Calculated properties

- NiRuGe2 (space group Pmc21): DFT-r2SCAN number of electrons in occupied 3d states per Ni atom 8.9, occupied Ni 3d band center relative to the Fermi level -2.04 eV, number of electrons in occupied 4d states per Ru atom 7.5, occupied Ru 4d band center relative to the Fermi level -2.37 eV, number of electrons in occupied 4s states per Ge atom 1.4, occupied Ge 4s band center relative to the Fermi level -8.88 eV
- CuB2C8N8 (space group C2/m, No. 12): r²SCAN+rVV10 number of electrons in occupied 3d states per Cu atom 9.2, Cu 3d-band center vs. VBM (occupied states) -2.29 eV, number of electrons in occupied 2p states per B atom 2.3, B 2p-band center vs. VBM (occupied states) -6.55 eV, number of electrons in occupied 2p states per C atom 2.5, C 2p-band center vs. VBM (occupied states) -3.90 eV
- Lu2O2(CO3) (space group Cmcm, No. 63): DFT-r2SCAN number of electrons in occupied 2p states per O atom 4.8, O 2p-band center vs. VBM (occupied states) -2.84 eV
- Ce3In5 (space group Cmcm, No. 63): DFT-r2SCAN number of electrons in occupied 5p states per In atom 2.0, occupied In 5p band center relative to the Fermi level -1.96 eV
- Sr2HgO2I2 (space group C2/m, No. 12): r²SCAN+rVV10 number of electrons in occupied 5d states per Hg atom 9.7, Hg 5d-band center vs. VBM (occupied states) -5.92 eV, number of electrons in occupied 2p states per O atom 5.3, O 2p-band center vs. VBM (occupied states) -1.76 eV, number of electrons in occupied 5p states per I atom 5.7, I 5p-band center vs. VBM (occupied states) -1.51 eV
- YFeRuSi2 (space group I-4m2): DFT-r2SCAN number of electrons in occupied 3p states per Si atom 3.0, occupied Si 3p band center relative to the Fermi level -3.66 eV
- AgCuHgSnSe4 (space group I-4, No. 82): r²SCAN+rVV10 number of electrons in occupied 4d states per Ag atom 9.8, occupied Ag 4d band center relative to the Fermi level -3.72 eV, number of electrons in occupied 3d states per Cu atom 9.7, occupied Cu 3d band center relative to the Fermi level -1.92 eV, number of electrons in occupied 5d states per Hg atom 10, occupied Hg 5d band center relative to the Fermi level -7.13 eV
- Sr4Ag3Al (space group Pmm2): DFT-r2SCAN number of electrons in occupied 4d states per Ag atom 9.9, occupied Ag 4d band center relative to the Fermi level -5.06 eV, number of electrons in occupied 3p states per Al atom 3.1, occupied Al 3p band center relative to the Fermi level -1.34 eV
- Sr4Ta3VO12 (space group Im-3m, No. 229): r²SCAN+U number of electrons in occupied 5d states per Ta atom 2.6, occupied Ta 5d band center relative to the Fermi level -7.09 eV, number of electrons in occupied 3d states per V atom 3.4, occupied V 3d band center relative to the Fermi level -2.42 eV, number of electrons in occupied 2p states per O atom 5.1, occupied O 2p band center relative to the Fermi level -6.30 eV
- SrCaPt2Ga2 (space group P-3m1, No. 164): DFT-r2SCAN number of electrons in occupied 5d states per Pt atom 9.2, occupied Pt 5d band center relative to the Fermi level -3.27 eV, number of electrons in occupied 4s states per Ga atom 1.5, occupied Ga 4s band center relative to the Fermi level -6.51 eV, number of electrons in occupied 4p states per Ga atom 2.4, occupied Ga 4p band center relative to the Fermi level -2.75 eV
- Y2PdPt3Ga4 (space group P-4m2, No. 115): DFT-r2SCAN number of electrons in occupied 4d states per Y atom 1.9, occupied Y 4d band center relative to the Fermi level -2.72 eV, number of electrons in occupied 4d states per Pd atom 9.2, occupied Pd 4d band center relative to the Fermi level -3.55 eV, number of electrons in occupied 5d states per Pt atom 8.9, occupied Pt 5d band center relative to the Fermi level -3.78 eV
- NbPt9Al2 (space group P4/mmm, No. 123): DFT-r2SCAN number of electrons in occupied 4d states per Nb atom 4.0, occupied Nb 4d band center relative to the Fermi level -4.10 eV, number of electrons in occupied 5d states per Pt atom 8.9, occupied Pt 5d band center relative to the Fermi level -3.83 eV, number of electrons in occupied 3p states per Al atom 2.1, occupied Al 3p band center relative to the Fermi level -5.12 eV
- C2H8AuBrN4S2 (space group C2/c, No. 15): r²SCAN+rVV10 number of electrons in occupied 5d states per Au atom 9.6, Au 5d-band center vs. VBM (occupied states) -2.90 eV, number of electrons in occupied 2p states per C atom 1.9, C 2p-band center vs. VBM (occupied states) -6.81 eV, number of electrons in occupied 2p states per N atom 4.1, N 2p-band center vs. VBM (occupied states) -6.62 eV
- CsBa2SnS4 (space group Cmcm, No. 63): r²SCAN+rVV10 number of electrons in occupied 5p states per Sn atom 2.1, number of electrons in occupied 3p states per S atom 5.1, occupied S 3p band center relative to the Fermi level -2.77 eV
- Ce2Pb3Bi3 (space group Pmmm, No. 47): r²SCAN+rVV10 number of electrons in occupied 5d states per Ce atom 2.1, number of electrons in occupied 4f states per Ce atom 1.3, occupied Ce 4f band center relative to the Fermi level -0.49 eV, number of electrons in occupied 6s states per Pb atom 1.7, occupied Pb 6s band center relative to the Fermi level -8.42 eV, number of electrons in occupied 6p states per Pb atom 2.3
- Rb2Pb(SeO4)2 (space group R-3m, No. 166): DFT-r2SCAN number of electrons in occupied 4p states per Rb atom 6.0, Rb 4p-band center vs. VBM (occupied states) -8.31 eV, number of electrons in occupied 6s states per Pb atom 1.9, Pb 6s-band center vs. VBM (occupied states) -5.12 eV, number of electrons in occupied 6p states per Pb atom 0.8, Pb 6p-band center vs. VBM (occupied states) -2.89 eV
- Sr2PdPt4Ga3 (space group P-4m2): DFT-r2SCAN number of electrons in occupied 4d states per Pd atom 9.4, occupied Pd 4d band center relative to the Fermi level -2.71 eV, number of electrons in occupied 5d states per Pt atom 9.1, occupied Pt 5d band center relative to the Fermi level -3.49 eV, number of electrons in occupied 4s states per Ga atom 1.4, occupied Ga 4s band center relative to the Fermi level -6.82 eV
- YScC (space group P21/m, No. 11): r²SCAN+rVV10 number of electrons in occupied 4d states per Y atom 1.9, number of electrons in occupied 3d states per Sc atom 1.6, occupied Sc 3d band center relative to the Fermi level -1.85 eV, number of electrons in occupied 2p states per C atom 3.5, occupied C 2p band center relative to the Fermi level -2.23 eV
- Mn2Rh5SiB2 (space group P4/mbm, No. 127): DFT-r2SCAN number of electrons in occupied 2p states per B atom 2.4, occupied B 2p band center relative to the Fermi level -5.07 eV
- AgCu2NiCl6 (space group P-1): r²SCAN+U number of electrons in occupied 3p states per Cl atom 5.6, occupied Cl 3p band center relative to the Fermi level -3.07 eV
- NiRu3Sb8 (space group P2/m, No. 10): DFT-r2SCAN number of electrons in occupied 5p states per Sb atom 3.2, occupied Sb 5p band center relative to the Fermi level -3.55 eV
- Pt5SnSi (space group P4/mmm): DFT-r2SCAN number of electrons in occupied 3p states per Si atom 2.9, occupied Si 3p band center relative to the Fermi level -5.21 eV
- SnHPO4 (space group P21/c): r²SCAN+rVV10 number of electrons in occupied 5s states per Sn atom 1.8, Sn 5s-band center vs. VBM (occupied states) -3.47 eV, number of electrons in occupied 5p states per Sn atom 1.0, Sn 5p-band center vs. VBM (occupied states) -3.78 eV, number of electrons in occupied 1s states per H atom 0.4, H 1s-band center vs. VBM (occupied states) -8.78 eV
- Mg4In5Sn (space group P4/mmm, No. 123): DFT-r2SCAN number of electrons in occupied 5p states per Sn atom 2.2, occupied Sn 5p band center relative to the Fermi level -3.39 eV
- K2La4Cu4S9 (space group C2/m, No. 12): DFT-r2SCAN number of electrons in occupied 3p states per K atom 6.0, K 3p-band center vs. VBM (occupied states) -13.69 eV, number of electrons in occupied 5d states per La atom 1.8, number of electrons in occupied 4f states per La atom 0.2, La 4f-band center vs. VBM (occupied states) -1.78 eV, number of electrons in occupied 3d states per Cu atom 9.7
- NbIr3In2 (space group P4/mmm): DFT-r2SCAN number of electrons in occupied 5p states per In atom 2.2, occupied In 5p band center relative to the Fermi level -4.64 eV
- BaSi (space group Cmcm, No. 63): DFT-r2SCAN number of electrons in occupied 5p states per Ba atom 6.0, occupied Ba 5p band center relative to the Fermi level -14.14 eV, number of electrons in occupied 3p states per Si atom 3.6, occupied Si 3p band center relative to the Fermi level -2.37 eV
- C7H6FNO4 (space group C2/c): r²SCAN+rVV10 number of electrons in occupied 2p states per C atom 2.5, C 2p-band center vs. VBM (occupied states) -5.03 eV, number of electrons in occupied 1s states per H atom 0.5, H 1s-band center vs. VBM (occupied states) -6.36 eV, number of electrons in occupied 2p states per O atom 4.7, O 2p-band center vs. VBM (occupied states) -2.94 eV
- Na2ScInSi4O12 (space group C2): DFT-r2SCAN number of electrons in occupied 3p states per Si atom 0.9, Si 3p-band center vs. VBM (occupied states) -4.16 eV, number of electrons in occupied 2p states per O atom 5.1, O 2p-band center vs. VBM (occupied states) -2.34 eV
- Sc5Ir6Sn (space group Immm, No. 71): DFT-r2SCAN number of electrons in occupied 3d states per Sc atom 1.9, occupied Sc 3d band center relative to the Fermi level -3.22 eV, number of electrons in occupied 5d states per Ir atom 8.1, occupied Ir 5d band center relative to the Fermi level -3.27 eV, number of electrons in occupied 5s states per Sn atom 1.3, occupied Sn 5s band center relative to the Fermi level -9.21 eV
- Ba6AgAu3 (space group P21/m, No. 11): DFT-r2SCAN number of electrons in occupied 5p states per Ba atom 6.0, occupied Ba 5p band center relative to the Fermi level -14.53 eV, number of electrons in occupied 4d states per Ag atom 9.9, occupied Ag 4d band center relative to the Fermi level -4.80 eV, number of electrons in occupied 5d states per Au atom 9.8, occupied Au 5d band center relative to the Fermi level -4.82 eV
- Zn5Te4Se (space group P3m1): r²SCAN+rVV10 number of electrons in occupied 3d states per Zn atom 10, Zn 3d-band center vs. VBM (occupied states) -7.06 eV, number of electrons in occupied 5s states per Te atom 1.9, Te 5s-band center vs. VBM (occupied states) -11.34 eV, number of electrons in occupied 5p states per Te atom 5.1, Te 5p-band center vs. VBM (occupied states) -2.61 eV